Calculated properties

We ran G0W0 from HSE06 on Al₂Zn₂O₅ (R3m, rhombohedral) (start: HSE06) and found that its minimum direct G0W0 band gap (HSE06 starting point) is 5.25 eV and its minimum direct gap minus fundamental gap (G0W0 on HSE06) is 0.03 eV. We ran DFT (r2SCAN) on Al₄ZnBa₃ (P6₃mc, hexagonal) and found that its theoretical energy band gap is 0.0 eV. We ran DFT (r2SCAN) on Ni₄CoLa (Cmmm, orthorhombic) and found that its mean atomic volume is 14 Å³ per atom. We ran DFT (r2SCAN) on dilute-limit P incorporation in ZrHf₃N (Cm, monoclinic) and found that its P solution energy E_sol is -1.34 eV, its enthalpy of dissolution per P atom at saturation is 2.36 eV and its V(cell with one P solute) − V(pristine cell) is 13.9 Å^3. When interstitial He in ZnHf3N2 (P63/mmc) is calculated with DFT (r2SCAN), the E_bind (single He interstitial) is -1.39 eV, the ΔV_rel(He_i) is 4.9 Å^3 and the change in total magnetic moment of the cell on adding one He atom is 0.00 μB. We ran the study of a defect (r2SCAN, against HSE06's band edges) on substitutional Pd on the In site in AlInN₂ (Pna2₁, orthorhombic) and found that its defect formation enthalpy at mid-gap E_F under the growth conditions most favourable to the defect is 5.37 eV and its E_form (lowest-energy defect site, midgap E_F, growth conditions favouring the defect) is 5.37 eV. We ran r2SCAN+rVV10 on the (001) surface plane of stannite CdAg₂GeSe₄ (I4̄2m, tetragonal) and found that its valence band maximum below the vacuum level is 5.3 eV. When the (011) surface plane of AlAg₃ (Pmmn, orthorhombic) is calculated with DFT (r2SCAN), the surface energy per unit area is 1.0 J/m^2. When the (021) surface plane of VSc₇La₈O₂₄ (P1̄, triclinic) is calculated with DFT (r2SCAN), the valence band maximum below the vacuum level is 3.6 eV. When Pt₂Ca₃Ge₃ (Cmcm, orthorhombic) is calculated with DFT (r2SCAN), the shear modulus μ is 38 GPa and the tensile modulus is 99 GPa. When Ti2TaWB4 (Pmm2) is calculated with DFT (r2SCAN), the theoretical energy band gap is 0.0 eV. When Pt₂KSe₃ (P3̄m1, trigonal) is calculated with hybrid DFT (HSE06), the theoretical energy band gap is 1.7 eV. We ran DFT (r2SCAN) on Cd₂SrP₂ (P3̄m1, trigonal) and found that its heat of formation is -0.8 eV/atom. When an interstitial Mg atom in Ta₂Ca₃O₈ (I4₁/a, tetragonal) is calculated with the study of a defect (r2SCAN, against HSE06's band edges, with one trapped carrier's self-interaction removed), the defect formation enthalpy at mid-gap E_F under the growth conditions most favourable to the defect is 0.29 eV and the interstitial formation energy at mid-gap (elemental reference) is -1.04 eV. When Ba₈Sb₄H₂O (I4/mmm, tetragonal) is calculated with r2SCAN+rVV10, the heat of formation is -1.4 eV/atom. We ran DFT (r2SCAN) on the (112) surface plane of CuIr₂Tm₂ (Immm, orthorhombic) and found that its surface energy per unit area is 1.5 J/m^2. We ran DFT (r2SCAN) on PdIr₂ (Immm, orthorhombic) and found that its heat of formation is 0.1 eV/atom. When Pd₃P₂S₈ (P3̄m1, trigonal) (start: r²SCAN, carriers: holes) is calculated with G0W0 from r2SCAN, the G₀W₀ quasiparticle hole mass in the direction of smallest mass is 2.11 m0, the assured DOS mass m_d* for holes from G₀W₀ is 3.06 m0, the G₀W₀ valence-band complexity factor is 1.3 and the assured p-type complexity factor calculated with G0W0 is 1.3. When Ni₄VNb₄P₄ (I4/m, tetragonal) is calculated with DFT (r2SCAN), the elongation of the Wulff polyhedron is 1.06, the flatness of the equilibrium crystal shape is 1, the area fraction of the dominant facet family in the Wulff shape is 28 %, the ⟨γ⟩_Wulff is 2.17 J/m^2, the E_form (5 nm NP) is -0.700 eV/atom and the degree of sphericity of the equilibrium crystal habit is 0.96. We ran r2SCAN+U on Cr₄RhSn₃P₈O₃₂ (Cm, monoclinic) (remark: the magnetic order is undecided) and found that its magnetization M is 0.3 μB/atom. We ran r2SCAN+rVV10 on Tl2SiS3 (P-1) and found that its heat of formation is -0.7 eV/atom. We ran r2SCAN+rVV10 on Ga₂Se₃ (R3̄m, rhombohedral) and found that its exfoliation energy is 19.2 meV/Å^2. When BiOS (I4/mmm, tetragonal) is calculated with r2SCAN+D4, the heat of formation is -0.9 eV/atom. We ran DFT (r2SCAN) on Nb₃ScC₄ (Cmmm, orthorhombic) and found that its shear modulus μ is 205 GPa and its tensile modulus is 492 GPa.